Simulation summary

BaMgO2 (P3121), gap: HSE06; the Bethe-Salpeter equation (on r2SCAN's bands); binding energy of the lowest singlet exciton by the Bethe-Salpeter equation: 0.559 eV; height of the first bright exciton above the lowest singlet: 0.000 meV; separation of the lowest singlet from the first that isn't dark: 0.000 meV; total oscillator strength of the first bright exciton: 0.19 per nm³; best-polarised oscillator strength of the first bright exciton: 0.3 per nm³; height of the lowest singlet exciton above the lowest triplet: 67.8 meV